* Na3Cu3Zn2NiO6 (P31m): r2SCAN spin polarisation near the Fermi level -40.53 %, largest spin moment on one atom 1.477 μB